Simulation summary

Compound  Symmetry  Case  Method  Remark  low-frequency dielectric constant
Ga2Al2PSbAs2  Fmm2  -  DFT (PBEsol)  doubtful  14.0
Ba4SbICl4  Cm  +1.5% uniaxial strain along [010]  r2SCAN meta-GGA  -  9.5